DFT results

With r²SCAN+rVV10, we obtain for the reaction O-H* + SiMe3(OMe) → O-SiMe3* + MeOH (SiMe3(OMe) = methoxytrimethylsilane) on methylated amorphous SiO₂ with 2.8 Si-CH₃/nm² and 1.4 OH/nm² (model of SiOCH) (1.45 nm² of surface per supercell) (remark: one patch of a glass that a learned potential made; the slab may have a lower form) a H-O distance at the transition state (a bond that the reaction forms) of 1.02 Å, a Si-O distance at the transition state (a bond that the reaction forms) of 2.08 Å, a O-H distance at the transition state (a bond that the reaction breaks) of 1.51 Å, a Si-O distance at the transition state (a bond that the reaction breaks) of 1.87 Å, a lower bound on the transition state's imaginary frequency of 194 cm-1 and a zero-point correction to the transition-state energy (relative to the separated reactants) of 0.05 eV. Calculations on the reaction BuSH → SBu* + H* (by S-H scission; BuSH = butanethiol) on aminated m-HfO₂(001) with 3.8 bridging NH₂/nm² and 3.8 bridging OH/nm² (1.06 nm² of surface per supercell) with r²SCAN+rVV10 (remark: the slab has a lower form) yield a H-O distance at the transition state (a bond that the reaction forms) of 1.25 Å, a S-Hf distance at the transition state (a bond that the reaction forms) of 2.88 Å, a S-H distance at the transition state (a bond that the reaction breaks) of 1.63 Å and a lower bound on the transition state's imaginary frequency of 796 cm-1. Calculations on the reaction GeH4 → GeH3* + H* (with the H going to the surface's O) on amorphous Al2O3 with 7.2 OH per nm² (1.11 nm² cell) with r²SCAN+rVV10 (remark: one patch of a glass that a learned potential made; the slab has a lower form) yield a H-O distance at the transition state (a bond that the reaction forms) of 1.15 Å, a Ge-Al distance at the transition state (a bond that the reaction forms) of 2.74 Å, a Ge-H distance at the transition state (a bond that the reaction breaks) of 1.97 Å and a lower bound on the transition state's imaginary frequency of 569 cm-1. Calculations on the reaction C7H5O2* + H* → PhCOOH at a full inhibitor layer of benzoic acid (bound by PhCOOH + NH2* → C7H5O2* + NH3; 4.3 per nm²) on amorphous Si3N4 with 4.3 NH2 and 4.3 NH per nm² (1.16 nm² cell) with r²SCAN+rVV10 (remark: one patch of a glass that a learned potential made; the saddle may be that of another motion; the slab has a lower form) yield a H-O distance at the transition state (a bond that the reaction forms) of 0.97 Å, a N-H distance at the transition state (a bond that the reaction breaks) of 2.41 Å, a O-Si distance at the transition state (a bond that the reaction breaks) of 3.39 Å, a lower bound on the transition state's imaginary frequency of 65 cm-1 and a zero-point correction to the activation barrier of -0.03 eV.